Simulation summary

GaP (F-43m) with Ge on 6.25% of the Ga sites (1.5×10²¹ cm⁻³), periodic array of neutral dopants, at the undoped r2SCAN lattice, no spin-orbit coupling by r²SCAN (remark: not checked against measurements) -> unfolded spectral weight at the Fermi wave vector kF 53 %, Ge character of the band at the Fermi surface 19 %, replaced-atom character of the undoped band at the Fermi surface 3.8 %